When the nearest metal to an H on metal at interstitial H (charge -1) in amorphous 2:1:1 indium-gallium-zinc oxide is calculated with LAK on r²SCAN geometries (remark: such values missed their lab check; a learned potential made the glass; some sites include a lasting rearrangement of the glass; most sites probably have a lower form), the magnitude of the strongest ⁷¹Ga NMR quadrupolar coupling C_Q among 8 such Ga sites is 29.0 MHz and the standard deviation (1σ) of the magnitude of the ⁷¹Ga quadrupolar coupling constant C_Q over 8 sites where that atom is Ga is 9.6 MHz.
When Au_Ge in Ge4SeS3 [No. 2] (ordered alloy, Wyckoff 2i, coordinated by 2 S and 1 Se at an average distance of 2.48 Å, most favourable growth limit, chemical potentials relative to the elemental phases of 0 eV (Au) and 0 eV (Ge)) is calculated with r²SCAN+rVV10 with HSE06 band edges (remark: not checked against measurements), the charge-state +1 formation energy (EF at the VB maximum) is 1.25 eV, the charge-state -1 formation energy (EF at the VB maximum) is 1.69 eV, the charge-state -2 formation energy (EF at the VB maximum) is 2.88 eV, the charge-state -3 formation energy (EF at the VB maximum) is 3.92 eV and the midgap formation energy is 0.88 eV.